Formula	Case	Method	Remark	in-plane lattice constant along armchair [Å]	Lattice parameter in the zigzag direction [Å]	Thickness between the outermost atomic planes [Å]	Polar metal displacement (armchair direction) [Å]	in-plane electric polarisation (P_2D) [pC/m]	Electrostatic potential difference (top vacuum minus bottom vacuum) [V]
SnS-type monolayer of SnGeTe₂ (Ge and Te above, Sn and Te below)	optimized from a polar starting geometry	DFT-r2SCAN	not checked against measurements; another form is lower than the polar one	4.717	4.319	2.90	0.404	360	-0.316